Calculated properties

According to r2SCAN, cubic Ir₄Fe₁₁Mn (space group Pm3̄m) (+0.8% (001) biaxial strain) has a mass per unit volume of 11.54 g/cm^3, a ⟨dNN⟩ of 2.548 angstrom, a min. Ir–1NN distance of 2.534 angstrom, a distance from Ir to its farthest first-shell neighbor of 2.573 angstrom and an εzz (z normal to the (001) plane) of -0.983 %. At the r2SCAN level, trigonal PbCu₂SrSb₂ (space group P3̄m1) shows a mass per unit volume of 7.231 g/cm^3, a ⟨dNN⟩ of 2.843 angstrom, a cell length a of 4.475 angstrom, a length of lattice vector c of 8.813 angstrom and a ⟨dNN⟩ (Pb site, 12-fold coordination) of 3.354 angstrom.